| crystal | space group | functional | absorption threshold for vertical transitions at α = 1 μm⁻¹ [eV] | calculated energy difference ΔE (absorption onset minus band gap) [eV] | absorption threshold for vertical transitions at α = 10 μm⁻¹ [eV] | direct optical absorption coefficient α at λ = 589 nm [per μm] | limiting efficiency of a 0.5-micrometre-thick solar cell based on the direct absorption spectrum [%] |
|---|---|---|---|---|---|---|---|
| AlTlRb2O4 | No. 82 | r2SCAN shifted to the HSE06 gap | 3.54 | 0.22 | 3.99 | 0.00 | 1.0 |
| V2CaO5 | No. 59 | r2SCAN+U shifted to the HSE06 gap | 3.36 | 0.03 | 3.77 | 0.00 | 1.8 |
| Sr2P6O17 | No. 4 | r2SCAN shifted to the HSE06 gap | 8.17 | 0.68 | 9.23 | 0.00 | 0.0 |
| K2PtC4N4Cl2 | No. 14 | r2SCAN shifted to the HSE06 gap | 4.32 | 0.35 | 5.13 | 0.00 | 0.0 |
| lithium iron hydroxyphosphate (LiFe(PO4)(OH)) | No. 2 | r2SCAN+U shifted to the HSE06 gap | 4.03 | 0.02 | 4.14 | 0.00 | 0.0 |
| Ca2NbO3N | Cmc21 | r2SCAN shifted to the HSE06 gap | 4.46 | 0.09 | 4.53 | 0.00 | 0.0 |
| C20H16Br2CuN8O8 | P-1 | r2SCAN+rVV10 shifted to the HSE06 gap | 3.71 | 0.75 | 4.53 | 0.00 | 0.5 |
| PbLiClF2 | No. 63 | r2SCAN shifted to the HSE06 gap+SOC | 5.13 | 0.30 | 5.13 | 0.00 | 0.0 |
| Pb2Br3F | No. 12 | r2SCAN shifted to the HSE06 gap+SOC | 3.26 | 0.25 | 3.68 | 0.00 | 2.6 |
| Cd2O3H3Cl | No. 62 | r2SCAN shifted to the HSE06 gap | 5.17 | 1.40 | 5.68 | 0.00 | 0.0 |
| NiAgF3 | No. 167 | r2SCAN+U shifted to the HSE06 gap | 4.64 | 0.64 | 6.17 | 0.00 | 0.0 |
| Pb5Bi17O43P5 | No. 8 | r2SCAN shifted to the HSE06 gap | 4.12 | 0.43 | 4.44 | 0.00 | 0.0 |
| β-Li2TiO3 | C2/c | r2SCAN shifted to the HSE06 gap | 5.09 | 0.33 | 5.20 | 0.00 | 0.0 |
| Np2Ba3O7 | No. 139 | r2SCAN shifted to the HSE06 gap | 3.26 | 0.29 | 3.51 | 0.00 | 2.6 |
| C6H5ClN2O | No. 14 | r2SCAN+rVV10 shifted to the HSE06 gap | 5.00 | 0.15 | 5.08 | 0.00 | 0.0 |
| SnMnF4 | No. 109 | r2SCAN+U shifted to the HSE06 gap | 4.72 | 0.10 | 4.76 | 0.00 | 0.0 |